Simulation summary

We ran DFT-HSE06 on an O vacancy close to the interface between Al2O3 and the cation-terminated (001) surface of In0.5Ga0.5As (0.8 Å into the amorphous Al2O3 from interface 2, the lower cation-terminated (001) face of In0.5Ga0.5As against Al2O3, at a site bonded to 1 Al + 1 Ga + 1 In) (remark: one site in one model; a metastable level; includes a wider rearrangement of the stack; a lower structure may be missing; this method missed its lab check; includes rebonding) and found that its vertical transition level relative to the valence band maximum of In0.5Ga0.5As, q = +2 → +1 is 1.08 eV, its E(q = +1, geometry of q = +2) − E(q = +1, relaxed geometry) is 0.73 eV and its configuration-coordinate difference ΔQ between the +2 and +1 charge states is 10.5 amu^½ Å.